Simulation summary

Calculations on Ca-Si co-doped wurtzite GaN with 16.7% Ca and 16.7% Si on the cation sites ((0001) film, 0% epitaxial strain, one Ga32Ca8Si8N48 SQS supercell) with r2SCAN+rVV10 yield a volume per cation of 23.56 Å^3, a c/a ratio of 1.610, a ⟨u⟩ of 0.3803 and a σ∥ (mean in-plane stress, tensile positive) of 0.0 GPa.
Calculations on Ba on Hf's site next to S on O's site in monoclinic HfO2 in P21/c (charge +1, spin 1/2, on the O site with 3 Hf at a mean 2.08 Å, about C1 symmetry) with DD-PBE0 on HSE06 geometries (remark: this charge is never the stable one) yield a spin population summed over all Ba atoms of 0.03 electrons, a spin population summed over all Hf atoms of 0.01 electrons, a spin population summed over all O atoms of 0.47 electrons and a spin population summed over all S atoms of 0.50 electrons.
Calculations on interstitial O near the interface of amorphous La2O3 on amorphous SiO2 (4.4 Å into the amorphous La2O3 from interface 1, bonded to 2 La + 1 Si at charge +2, bonded to 2 La + 1 Si at charge -2) with HISS (remark: one site in one model; a metastable level in HSE06; includes a wider rearrangement of the stack; the defect moves or rebonds away from this site; the same calculation in HSE06 missed its lab check) yield a (0/-1) charge transition level above the VBM of amorphous La2O3 of 3.01 eV.
Calculations on a Cr atom occupying a Rh lattice site in cubic rhodium aluminide in Pm-3m (rich limits from the elemental reference phases or the onset of spontaneous vacancy formation, neglecting secondary compound phases) with PBEsol on r2SCAN geometries (remark: not checked against measurements) yield a Cr impurity formation energy in the Rh-rich limit, referenced to bulk Cr of 2.41 eV and a Cr impurity formation energy in the Al-rich limit, referenced to bulk Cr of 0.47 eV.
Calculations on an O vacancy holding one H (charge -1; with two electrons trapped on metals) in amorphous gallium-zinc oxide (5:1 Ga:Zn) with r²SCAN (remark: not checked against measurements; a learned potential made the glass; without the cell's charged background, about 0.2 eV higher per unit of positive charge; with the core hole its sign may differ; some sites include a lasting rearrangement of the glass) yield an O 1s core-level shift ΔEB in the initial-state approximation, averaged over all O within 4 Å of the defect and referenced to those atoms without the defect (mean value for 27 sites) of -0.14 eV, an initial-state O 1s core-electron binding energy shift (ΔCEBE) from the same atoms in the defect-free host, averaged over O within 4 Å of the defect, minimum of 27 sites sampled of -0.27 eV and an initial-state O 1s binding energy shift (averaged over O atoms within 4 Å of the defect, relative to the same atoms in the defect-free structure, maximum of 27 sites) of 0.02 eV.
Calculations on the gas-phase ion-pair formation e⁻ + In(NH2)(NHtBu)2 → In(NHtBu)2⁺ + NH2⁻ + e⁻ with ωB97M-V//ωB97X-D3(BJ) (remark: not checked against measurements) yield a thermodynamic threshold energy at 0 K of 8.35 eV.
Calculations on the reaction Zr-O + CH3OH → Zr-OCH3 + H-O of one molecule with one Zr-O bond in non-crystalline ZrO2 (single reaction site picked for a low TS: breaking bond 2.01 Å, first shell of attacked Zr 7 O, first shell of leaving O 2 Zr, angle at leaving atom 150°) with r2SCAN+rVV10 (remark: a learned potential made the glass) yield a computed supercell bandgap at the Γ point prior to insertion of the molecule of 4.16 eV.
Calculations on a vanadium atom occupying an Al lattice site in rhombohedral perovskite lanthanum aluminate (spin-polarized, total moment 2 μB at charge state 0 and 3 μB at charge state -1) with HISS + one-dimensional multiphonon theory with HSE06 coupling (remark: such values missed their lab check badly, and real capture can be far faster) yield a direct nonradiative multiphonon electron capture cross section at T = 300 K, initial charge state 0 of 7.7e-17 cm².
Calculations on the SiH2Cl–H bond-breaking step SiH3Cl* → SiH2Cl* + H* on Si-terminated NiSi2(111) with 5.2 CH2CHCH2 nm⁻² preadsorbed (surface cell area 1.15 nm²) with optB88-vdW//rev-vdW-DF2 (remark: the same calculation in rev-vdW-DF2 missed its lab check on clean surfaces' barriers; the surface itself rearranges; the layer has a lower arrangement that the search missed; the layer rearranges into a higher form than its reference, and a lower one may exist; the search may have missed a lower arrangement of the layer) yield an activation energy from the adsorbed reactant of 1.60 eV and a transition-state energy relative to the separately adsorbed products of 2.19 eV.
Calculations on a short-circuited TiN(111)/Al0.67Sc0.33N(0001)/TiN(111) capacitor with a wurtzite film and Ti-terminated electrodes (8 cation planes thick, ordered alloy with zigzag chains of the rarer cation, rock-salt TiN strained to fit the film, single domain, with In in place of all the outermost cations at its top interface, polarized toward the top interface) with HSE06 band edges on the r2SCAN+rVV10 line-up (remark: this method missed its lab check; the electrode is strained by up to 5.6%; an interface reacted) yield a Schottky barrier for electrons ΦBn (P away from the contact) of 0.83 eV, a Schottky barrier for electrons ΦBn (P toward the contact) of 1.50 eV, a hole Schottky barrier height with polarization pointing away from the interface of 3.31 eV and a hole SBH at the interface on the head side of the polarization vector of 2.63 eV.
With ωB97M-V//r2SCAN+rVV10, we obtain for the reaction H* + H* → H2(g) (recombinative desorption) at two top atoms that face each other across a trough (In-H and Sb-H) on otherwise unpassivated InSb(110) surface (1.80 nm² surface cell) (remark: not checked against measurements) a net reaction energy to the desorbed, separated products of -0.55 eV, a surface reaction energy excluding product desorption of -0.66 eV and an E_des of the gaseous product of 0.10 eV.
Calculations on an O atom (bonded to 3 In and 1 Ga; 2.48 Å from the defect) at an O vacancy holding one H (charge -1; as H on metal; the missing O was bonded to 3 In and 1 Zn; nearest metals Zn at 1.7 Å, In at 1.9 Å, In at 2.0 Å, In at 2.4 Å and Ga at 3.7 Å) in amorphous multicomponent oxide with In, Ga and Zn cations in a mole ratio of 2:1:1 with LAK on r2SCAN geometries (remark: such values missed their lab check; a learned potential made the glass; it may ionize in a larger cell; metals trap two of the electrons, and in HSE06 such forms are almost never as stable as charge +1) yield a C_Q (e²qQ/h) of ¹⁷O of -1.93 MHz.
Calculations on SiCl3OCH3 + CH3OH → SiCl2(OCH3)2 + HCl (gas-phase protonolysis) with ωB97X-D3(BJ) yield a 298 K reaction entropy at 1 bar of -25.7 J/(mol K) and a ZPE correction to ΔH_rxn of -8.6 kJ/mol.
Calculations on a pair made of an As atom occupying a N lattice site and a B atom occupying a Ga lattice site in gallium nitride (charge +1, spin 1/2, about Cs symmetry, nucleus: B with 3 N at 1.57 Å and 1 As at 2.22 Å, part of the defect, 2.22 Å from the atom with the most spin) with HSE (remark: in a test radical the isotropic part was over 25% off the all-electron value) yield a boron-11 hyperfine tensor eigenvalue closest to zero of -7.40 MHz, a middle ¹¹B hyperfine tensor eigenvalue (ordered by magnitude) of -23.5 MHz, a ¹¹B principal hyperfine component Azz (largest in magnitude) of -23.5 MHz and a part of the ¹¹B hyperfine constant a_iso due to core-electron spin polarization of -4.21 MHz.
With LAK on r2SCAN geometries, we obtain for an O atom (bonded to 2 In and 2 Zn; 3.62 Å from the defect) at interstitial H (charge -1; as a hydroxyl; nearest metals Zn at 2.3 Å, Zn at 2.5 Å, In at 2.8 Å, Zn at 3.3 Å and In at 3.3 Å) in amorphous indium-zinc oxide (1:1 In:Zn) (remark: such values missed their lab check; a learned potential made the glass; it may ionize in a larger cell; metals trap two of the electrons, and in HSE06 such forms are almost never as stable as charge +1) a C_Q (e²qQ/h) of ¹⁷O of -2.15 MHz.
Calculations on the band of the symmetric C-H stretch of CH3 bonded to C (the higher in wavenumber of 2 such; one mode per cell) at the reacting site after the step ZnEt2 → ZnEt* + Et* on clean (111) surface of iridium (cell area 1.0 nm²) with rev-vdW-DF2 (remark: not checked against measurements; the product may have lower forms) yield an IR intensity per cell from the dynamic dipole normal to the surface of 3.5 km/mol.